First-principles data

- Ta2RuCoSi2 (11-20) [R-3m], thickness t = 7.8 Å: DFT-HSE06 work function Φ 4.44 eV
- ScZrZn2 (110) [P4/mmm], thickness t = 6.9 Å: DFT-PBEsol work function Φ 3.88 eV
- NbGa (101) [I41/amd], thickness t = 10.7 Å: DFT-r2SCAN work function Φ 3.96 eV
- Cr2Rh2C, (10-11) film, about 9 Å thick (on the ordered crystal's own axes), with Mo for the outermost Cr: OFR2 work function Φ 4.41 eV
- LaIrAl2 (11-20) [R3m], thickness t = 8.7 Å: DFT-r2SCAN work function Φ 3.74 eV
- Y4IrAg3 [P4/mmm], (110) surface, 4.9 Å film: DFT-PBEsol work function Φ 3.19 eV
- Ag4Cu3 [I4mm], (100) surface, 7.1 Å film: HISS work function Φ 4.20 eV
- MnCo3 [R-3m], (0001) surface, 15.8 Å film: DFT-PBEsol (remark: doubtful) work function Φ 5.10 eV